SiO2/strained-Si0.75Ge0.25(110) (in-plane lattice constant of Si), Si dangling bond (backed by three Si, a centre of the Pb family) (charge -1; 0.6 Å into the Si0.75Ge0.25 from the interface; nearest its centre are Si at 0.0 Å, Si at 2.3 Å and Si at 2.4 Å) in a stack
functional: PBEsol on HSE06 geometries
remark: atoms' shifts narrowly missed their lab check; one small model of the interface
defect-induced initial-state Si 2p binding-energy shift for one atom 3.8 Å from the defect center (lower-valued of 2 site types at that distance): -0.39 eV
defect-induced initial-state Si 2p binding-energy shift averaged over 2 atoms 3.8 Å from the defect center (higher-valued of 2 site types at that distance): -0.33 eV
initial-state O 1s binding energy shift due to the defect, for a single atom 3.9 Å from the defect centre: -0.33 eV
initial-state O 1s binding energy shift due to the defect, for a single atom 4.0 Å from the defect centre: -0.35 eV
defect-induced initial-state Si 2p binding-energy shift averaged over 2 atoms 4.1 Å from the defect center: -0.37 eV
initial-state Si 2p binding energy shift due to the defect, for a single atom 4.2 Å from the defect centre: -0.39 eV